{"compound": "orthorhombic cadmium chloride(001)", "space_group": "Pnnm", "system": "t_film = 9.7 Å", "method": "r²SCAN", "mean nearest-neighbor separation [angstrom]": 2.552, "film thickness (nucleus to nucleus) [angstrom]": 8.126, "shortest interatomic distance [angstrom]": 2.482}